Computed values

formula & case & functional & remark & quadrupole coupling C_Q of ¹⁷O [MHz] \\
\hline
amorphous InGaZnO4 (a-InGaZnO4) & O atom (bonded to 1 In and 2 Zn; 2.99 Å from the defect) at an O vacancy holding one H (charge +1; as H on metal; the missing O was bonded to 2 Ga and 2 Zn; nearest metals Zn at 1.7 Å, Ga at 1.7 Å, Ga at 2.3 Å, Zn at 2.6 Å and Zn at 3.6 Å) & LAK on r2SCAN geometries & such values missed their lab check; a learned potential made the glass & 4.26 \\